Simulation summary

Compound, Method, Remark, Result
single Nb adatom on monolayer WS2, transition-state theory on HSE06//r²SCAN+rVV10 with r²SCAN+rVV10's prefactor, "the same calculation in r2SCAN+rVV10 missed its lab check on barriers; the adatom is metastable, as it's lower once it enters or rearranges the surface", single-path hopping rate in the most favorable direction at 25 °C 860 s⁻¹; single-path hopping rate in the most favorable direction at 100 °C 93000 s⁻¹; single-path hopping rate in the most favorable direction at 250 °C 2e+07 s⁻¹; single-path hopping rate in the most favorable direction at 400 °C 3.8e+08 s⁻¹
single Rh atom adsorbed on monolayer 1T-PtSe2, transition-state theory on r²SCAN+rVV10, this method missed its lab check on barriers, single-path hopping rate in the most favorable direction at 25 °C 2400 s⁻¹; single-path hopping rate in the most favorable direction at 100 °C 180000 s⁻¹; single-path hopping rate in the most favorable direction at 250 °C 2.3e+07 s⁻¹; single-path hopping rate in the most favorable direction at 400 °C 3.5e+08 s⁻¹
single zinc atom on the (0001) face of rhenium, transition-state theory on PBEsol with r²SCAN+rVV10's prefactor, the same calculation in r2SCAN+rVV10 missed its lab check on barriers, single-path hopping rate in the most favorable direction at 25 °C 1.2e+10 s⁻¹; single-path hopping rate in the most favorable direction at 100 °C 3.3e+10 s⁻¹
"lone W adatom on the Cu-alloyed Mo(110) surface, with Cu in 25% of top-layer sites", transition-state theory on RPBE with r²SCAN+rVV10's prefactor, not checked against measurements; the added element's arrangement is assumed, single-path hopping rate in the most favorable direction at 25 °C 3.7e-08 s⁻¹; single-path hopping rate in the most favorable direction at 100 °C 0.00035 s⁻¹; single-path hopping rate in the most favorable direction at 250 °C 12 s⁻¹; single-path hopping rate in the most favorable direction at 400 °C 3800 s⁻¹